Mn2Co3Al(01-12) slab in P-3m1 by DFT (r2SCAN) => surface energy 2.33 J/m²
Sr7Au5 in C2/m by r²SCAN+rVV10 => lowest intraband plasma frequency over all polarization directions 2.28 eV, largest principal plasma frequency 2.56 eV, ωp (E ∥ a) 2.47 eV, unscreened plasma frequency along b 2.28 eV, c-axis plasma frequency 2.55 eV, Fermi velocity (RMS average) 3.97 10⁵ m/s
In2SbSe in P4/mmm by DFT (r2SCAN) => magnetization M 0.00 μ_B/atom
Cu2CdSiTeS3 in Pmn21 by DFT (r2SCAN) => atomic volume 21.2 Å^3/atom
Na2TeO4 in P21/c by G0W0 with the Bethe-Salpeter equation (from r²SCAN) => calculated optical band gap (G0W0-BSE) 4.01 eV, energy of the lowest-lying direct excitonic state at the G₀W₀+BSE level 4.08 eV, first singlet exciton binding energy using G0W0 levels 1.11 eV
SmPdCd in P-62m by DFT (r2SCAN) => shear modulus G 26 GPa, Young's modulus 70 GPa
KInTe2 in I-42d by r²SCAN+rVV10 => density ρ 4.36 g/cm³, energy relative to the most stable decomposition products 76 meV/atom, crystal binding energy relative to isolated atoms 2.95 eV/atom
Tl2TiS4 in Pbca by DFT (r2SCAN) => calculated E_gap 1.45 eV